DFT results

When the etch step *MoO + *O → MoO2(g) (the Mo is an adatom, and takes O from the terrace) on (110) surface of molybdenum carrying 8.0 O per nm² on the terrace (1.12 nm² cell) is calculated with RPBE//r2SCAN+rVV10 (remark: not checked against measurements; the initial surface has a lower form), the reaction energy excluding product desorption is 0.14 eV and the reaction energy to the adsorbed product in its lowest form found is -0.45 eV.
When CH3C(C)CC(CH2)CH2(ads) → CH3C(C)CC(CH)CH2(ads) + H(ads) on the Ru(10-15) surface is calculated with optB88-vdW//rev-vdW-DF2 (remark: not checked against measurements), the reaction energy with each species adsorbed separately is -0.03 eV.